Calculated properties

LAK on r2SCAN geometries gives an In atom (neighbours O at 2.03, 2.08, 2.10, 2.27 and 2.34 Å; nearest metal Zn at 2.93 Å; 2.61 Å from the defect) at interstitial H (charge +1; as a hydroxyl; nearest metals In at 2.6 Å, In at 2.6 Å, In at 3.0 Å, Ga at 3.0 Å and Zn at 3.3 Å) in underdense amorphous InGaZnO4 of density 4.75 g/cm³ (remark: such values missed their lab check, which had only other elements; a learned potential made the glass) a quadrupole coupling C_Q of ¹¹⁵In of -360 MHz and a field-gradient asymmetry η of 0.80.